compound, theory, result
decomposition of the MoF adsorbate to Mo and F adatoms on silicon-terminated tetragonal MoSi2(112), rev-vdW-DF2, "length of the breaking Mo-F bond in the transition state 2.05 Å; modulus of the imaginary harmonic frequency of the transition structure on a rigid slab 169 cm^-1; q_ads(TS), net Bader charge -0.34 e; ZPE(TS) − ZPE(reactant state) -0.01 eV"
MoF6* + Si* → MoF5* + SiF* on Si-terminated Mo3Si(110), rev-vdW-DF2, "length of the breaking Mo-F bond in the transition state 2.15 Å; r(F···Si) of the newly forming bond in the transition structure 2.27 Å; modulus of the imaginary harmonic frequency of the transition structure on a rigid slab 134 cm^-1; q_ads(TS), net Bader charge -1.26 e; ZPE(TS) − ZPE(reactant state) 0.00 eV"